Compound & Symmetry & Theory & Result \\
\hline
AsKMg$_4$P$_2$ & P4/mmm, #123 & r2SCAN & shortest Mg–P bond length 2.52 Å; shortest Mg–As bond length 2.76 Å; shortest K–P bond length 3.78 Å \\
Fe$_6$Si$_5$Ti & Immm, #71 & r2SCAN & elastic constant C$_{44}$ 158 GPa; elastic constant C$_{55}$ 184 GPa; elastic constant C$_{66}$ 160 GPa \\
La$_2$P$_3$Pd$_6$ & P-62m, #189 & r2SCAN & reflectance at 450 nm 50 %; reflectance at 550 nm 54 %; reflectance at 633 nm 51 %; reflectance at 650 nm 51 % \\
BBr$_{17}$Cs$_4$Zr$_6$ & P-42$_1$m, #113 & r²SCAN+rVV10 & cesium electric field gradient (V$_{zz}$) 6.29 ×10²¹ V/m²; η$_Q$(Cs) 0.93; absolute value of eQV_zz/h at the cesium nucleus 0.522 MHz; highest Cs NQR frequency 0.101 MHz; boron electric field gradient (V$_{zz}$) -0.067 ×10²¹ V/m²; η$_Q$(B) 0.11 \\